First-principles data

1. CuGa2AsSe2 [I-4m2, tetragonal]: r2SCAN formation energy -0.5 eV/atom
2. HFeOSe [Pm], -2% biaxial strain in the (010) plane: PET-OMat-S (machine-learned potential) (remark: doubtful: it relaxed to a cell whose proportions differ from the given one's by over 8%) volume 15 Å³/atom
3. C10H15N3O8 [P1, triclinic], at a pressure of 2 GPa: GLLB-SC calculated band gap 6.3 eV
4. La4RhAg3 [Pmm2, orthorhombic], -2.25% (100) biaxial strain: r2SCAN density of states within about 0.2 eV of the Fermi level 0.855 states/eV per atom, energy relative to the unstrained cell 6.440 meV/atom, mean in-plane stress, positive in tension -1.616 GPa
5. Mg4PtPd2Ag [R-3m]: PET-OMat-S (machine-learned potential) elastic constant C44 18.38 GPa, Poisson's ratio (Hill average) 0.404, longitudinal speed of sound in a polycrystal 3.833 km/s, transverse speed of sound in a polycrystal 1.539 km/s, elastic Debye temperature 203.1 K
6. Ru3Pd3Al5Ge [Cmm2, orthorhombic]: PBEsol formation energy -0.7 eV/atom
7. Cu2In2SnSb [R3m, rhombohedral]: PBEsol (remark: without LO-TO splitting) highest zone-center phonon 162 cm-1
8. Al3BNP3 [Cm, monoclinic]: PET-MAD-S 1.6 (machine-learned potential) (remark: without LO-TO splitting) highest zone-center phonon 682 cm-1
9. AlBN2 [P21/m, monoclinic]: HSE06+D3(BJ) density of states within about 0.2 eV of the Fermi level 0.104 states/eV per atom
10. Mo4Co4SiGe3 [P-43m, cubic]: PET-OMat-S (machine-learned potential) longitudinal speed of sound in a polycrystal 5.632 km/s, transverse speed of sound in a polycrystal 2.756 km/s, elastic Debye temperature 375.2 K
11. antifluorite Mg2C: HSE06 calculated band gap 1.4 eV
12. RuCo2IrRh2Al6 [Pmm2, orthorhombic]: HSEsol volume 12 Å³/atom
13. Zn2SnSiO6 [R3, rhombohedral], at the lattice parameters of Zn2SnGeO6: vdW-DF electron effective mass 0.18 m_e
14. GdYO4 [C2/m, monoclinic], C2/m ordering, 64% unlike pairs: MACE-MPA-0 (machine-learned potential) volume 14 Å³/atom
15. NiPt3 [P4/nmm, tetragonal]: PBEsol formation energy 0.0 eV/atom
16. RbKCo4Te4 [C2/m], no spin: PBEsol density of states within about 0.2 eV of the Fermi level 1.045 states/eV per atom, energy relative to the ferromagnetic start 9.31 meV per Co atom